formula & system & functional & remark & result \\
\hline
amorphous Si3N4 with 4.3 NH2 and 4.3 NH per nm² & etch step (*N)SiF3 + H2O(g) → *NH + SiF3(OH)(g) (H2O breaking the last Si-N back bond; once the site has reacted with 2 HF; the site also has a dative bond to *NH2), at the Si that starts bonded to F at 1.61, F at 1.61, F at 1.63, N at 1.73 and N at 2.15 Å, whose 1.73 Å bond breaks, 1.16 nm² cell & RPBE//r²SCAN+rVV10 & not checked against measurements; one patch of a glass that a learned potential made; one site of one small amorphous model; the surface is metastable, as it has a lower form & initial-state adsorption energy E$_{ad}$ (negative for binding) -0.07 eV \\
otherwise H-covered Si(001)-2×1 with rebonded SB steps & reaction AsH2C(CH3)3(g) → AsHC(CH3)3* + H* (dissociative adsorption) at the two atoms of the upper terrace's last dimer (bare Si and bare Si), 4.73 nm² cell & HSE06-D3(BJ)//r²SCAN+rVV10 with a ωB97M-V cluster correction & not checked against measurements & pre-reaction adsorption energy, negative when bound -1.31 eV; reaction energy relative to the separated reactants -2.73 eV \\